| formula | symmetry | functional | theoretical band gap [eV] | observed |
|---|---|---|---|---|
| SiTeSe | C2/m | HSE | 1.50 | - |
| B$_8$AsP | R3m | HSE | 2.46 | - |
| RaAu2SiS4 | I222 | r²SCAN | 1.51 | - |
| kesterite Ag$_2$ZnSnTe$_4$ | - | HSE | 0.90 | - |
| KAgS | Pnma | HSE | 3.24 | - |
| Ba$_2$SrAu$_2$Al$_2$O$_5$ | I4/mmm | r²SCAN | 1.19 | - |
| Ba$_3$NiO$_4$ | I4/mmm | HSE | 3.50 | - |
| ZnSb$_2$ | I4$_1$/amd | HSE | 0.00 | - |
| Ga4As4H4ICl3 | Pm | HSE | 1.65 | - |
| MoO$_3$·H$_2$O | P1 | HSE | 3.46 | - |
| WO3 | P6 | HSE | 3.74 | WO3 (P21/c): band gap 2.8 eV (n-type) |
| Ge$_3$N$_4$ | P$\bar{4}$3m | evGW0 | 3.59 | - |